DFT results

At the rVV10 level, NpOI in P4/nmm, No. 129 (remark: doubtful) shows a density of states N(E) averaged over approximately E_F ± 0.2 eV of 1.283 states/eV per atom, a spin polarization near the Fermi level of 100 % and a max. atomic spin moment m_s of 3.313 Bohr magnetons.
According to AM05, BaCuZn₂ in Cmcm, No. 63 has a density of states N(E) averaged over approximately E_F ± 0.2 eV of 0.499 states/eV per atom.